Al4HfZrC5 (space group #160) (biaxial ε∥ = -2.4%, (0001) plane) was studied in PBEsol, where its strain normal to the (0001) plane equals 1.094 %.
Within PBE+D3(BJ), ordered In0.75Ga0.25Se0.75S0.25 (space group #156) (biaxial ε∥ = +1%, (0001) plane) is found to have a strain normal to the (0001) plane of -0.641 %.
Within PBEsol, hexagonal-diamond Ge (space group P63/mmc) (-2.4% biaxial strain in the (0001) plane) is found to have a strain normal to the (0001) plane of 0.854 %.
Ge2SiC (space group P3m1) (+3% biaxial strain in the (0001) plane) was studied in PBE, where its strain normal to the (0001) plane equals -0.869 %.
ordered NiGe0.25Si0.75 (space group #146) (biaxial ε∥ = -1%, (0001) plane) was studied in PBE, where its strain normal to the (0001) plane equals 1.129 %.
Within PBEsol, wurtzite CuCl (space group P63mc) (+3% biaxial strain in the (0001) plane) is found to have a strain normal to the (0001) plane of -3.121 %.
Within LDA, Y2Sc3AlN6 (space group P3m1) (+1% biaxial strain in the (0001) plane) is found to have a strain normal to the (0001) plane of -0.501 %.
Within PBEsol, YbMg2Sb2 (space group #164) (biaxial ε∥ = +1.5%, (0001) plane) is found to have a strain normal to the (0001) plane of -0.953 %.
AgAuB2C2 (space group #164) (biaxial ε∥ = -1%, (0001) plane) was studied in rev-vdW-DF2, where its strain normal to the (0001) plane equals 0.908 %.
Within PBE+D3(BJ), Ta2SiS2 (space group #166) (biaxial ε∥ = -0.5%, (0001) plane) is found to have a strain normal to the (0001) plane of 0.441 %.
CeYCo6B4 (space group P6/mmm) (-3% biaxial strain in the (0001) plane) was studied in PBEsol, where its strain normal to the (0001) plane equals 3.102 %.
MoSTe (space group #164) (biaxial ε∥ = +1.6%, (0001) plane) was studied in PBE+D3(BJ), where its strain normal to the (0001) plane equals -0.644 %.
Within PBEsol, 6H-SiC (space group #186) (biaxial ε∥ = -2%, (0001) plane) is found to have a strain normal to the (0001) plane of 0.440 %.
SrMg3 (space group P63/mmc) (+1.5% biaxial strain in the (0001) plane) was studied in r2SCAN, where its strain normal to the (0001) plane equals -0.817 %.
Within PBE, RhCo (space group P-6m2) (-1% biaxial strain in the (0001) plane) is found to have a strain normal to the (0001) plane of 0.632 %.
ilmenite CdTiO3 (space group #148) (biaxial ε∥ = -1%, (0001) plane) was studied in PBEsol, where its strain normal to the (0001) plane equals 1.029 %.
Within PBE, α-LiAlO2 (space group #166) (biaxial ε∥ = -1%, (0001) plane) is found to have a strain normal to the (0001) plane of 0.217 %.
CdZn4Se5 (space group R3m) (-1.5% biaxial strain in the (0001) plane) was studied in PBEsol, where its strain normal to the (0001) plane equals 1.071 %.
LuYAl2O6 (space group #155) (biaxial ε∥ = +1%, (0001) plane) was studied in PBE, where its strain normal to the (0001) plane equals -0.476 %.
Within PBE, ZnSiAsSb (space group #160) (biaxial ε∥ = +1%, (0001) plane) is found to have a strain normal to the (0001) plane of -0.577 %.
ScGe2SbTe5 (space group #156) (biaxial ε∥ = -1.6%, (0001) plane) was studied in rVV10, where its strain normal to the (0001) plane equals 1.314 %.
HfZrTiN3 (space group #156) (biaxial ε∥ = -0.75%, (0001) plane) was studied in PBE, where its strain normal to the (0001) plane equals 0.633 %.
Si2GeSn (space group P3m1) (-1.5% biaxial strain in the (0001) plane) was studied in PBE, where its strain normal to the (0001) plane equals 0.521 %.
ordered W0.25Mo0.75N (space group #164) (biaxial ε∥ = +1%, (0001) plane) was studied in PBE, where its strain normal to the (0001) plane equals -0.563 %.